Q: What does optB88-vdW//rev-vdW-DF2 give for the surface reaction NH₂NH_ads → NH₂_ads + NH_ads over Mo(110) (remark: the same calculation in rev-vdW-DF2 missed its lab check)?
A: The forward barrier Ea,fwd, referenced to the adsorbed reactant is 0.41 eV.

Task: estimate the optB88-vdW//rev-vdW-DF2 result for CH₃C(C)C(C)CH(a) → CH₂C(C)C(C)CH(a) + H(a) on the Ru(10-11) facet (remark: the same calculation in rev-vdW-DF2 missed its lab check).
Answer: forward barrier Ea,fwd, referenced to the adsorbed reactant 0.62 eV